crystal  space group  method  remark  result  experiment
monoclinic silver rhodium oxide Ag2Rh3O8  C2/m  hybrid DFT (HSE06)  -  calculated direct gap Eg^dir 0.61 eV  -
NaCl-type CsI  -  hybrid DFT (HSE06)  -  calculated direct gap Eg^dir 4.99 eV; calculated band gap in the presence of spin-orbit coupling 4.65 eV; calculated lowest direct energy gap with spin–orbit effects 4.65 eV  CsI (Pm-3m): band gap = 6.2 eV, band gap = 6.0 eV
CuMnBr5  C2/c  hybrid DFT (HSE06)  -  calculated direct gap Eg^dir 0.41 eV  -
Cs2Li2NbTe4  C222  hybrid DFT (HSE06)  -  calculated direct gap Eg^dir 1.09 eV  -
trigonal rubidium thallium strontium chloride RbTlSrCl6  P-31c  r2SCAN+rVV10  -  calculated direct gap Eg^dir 3.10 eV; calculated band gap in the presence of spin-orbit coupling 3.07 eV  -
rhombohedral PaHTeSe  R3m  hybrid DFT (HSE06)  -  calculated direct gap Eg^dir 2.03 eV; calculated band gap in the presence of spin-orbit coupling 1.37 eV; calculated lowest direct energy gap with spin–orbit effects 1.70 eV  -
rhombohedral sodium holmium bromide Na3HoBr6  R3  r2SCAN+rVV10  4f levels left out  calculated direct gap Eg^dir 5.17 eV  -
monoclinic Cs2TcCl4F2  C2/m  r2SCAN+rVV10  -  calculated direct gap Eg^dir 2.01 eV  -
monoclinic sodium chromium rhodium oxide NaCr2RhO8  C2/m  hybrid DFT (HSE06)  -  calculated direct gap Eg^dir 2.32 eV; calculated band gap in the presence of spin-orbit coupling 2.10 eV  -
LaHBrCl  R3m  r2SCAN+rVV10  -  calculated direct gap Eg^dir 4.45 eV  -
monoclinic yttrium indium bromide YIn3Br6  P2_1/c  r2SCAN+rVV10  -  calculated direct gap Eg^dir 3.01 eV  -
NaLiZn2Cl6  C2/c  hybrid DFT (HSE06)  -  calculated direct gap Eg^dir 5.60 eV; calculated band gap in the presence of spin-orbit coupling 5.60 eV  -
monoclinic C16H12O5Zn  P2/c  r2SCAN+rVV10  -  calculated direct gap Eg^dir 2.14 eV  -
monoclinic potassium mercury bromide KHg2Br5  P2_1/m  r2SCAN+rVV10  -  calculated direct gap Eg^dir 2.27 eV; calculated band gap in the presence of spin-orbit coupling 2.20 eV  -
orthorhombic Sr6SbSe4  Cmcm  hybrid DFT (HSE06)  -  calculated direct gap Eg^dir 0.31 eV  -
cubic Cs2LiYAt6  Fm-3m  hybrid DFT (HSE06)  -  calculated direct gap Eg^dir 3.50 eV; calculated band gap in the presence of spin-orbit coupling 2.86 eV; calculated lowest direct energy gap with spin–orbit effects 2.86 eV  -